Computed values

* CoPd [#166]: EAM (force field) volume 13.2 Å³ per atom
* In2GaP2Sb [P3m1]: PET-MAD-S 1.6 (machine-learned potential) volume 26.7 Å³ per atom
* GeC [Pm], +2% uniaxial strain along [100]: PBE volume 12.9 Å³ per atom
* Zr$_{3}$Se$_{4}$Te$_{2}$ [#156]: optB88-vdW volume 27.9 Å³ per atom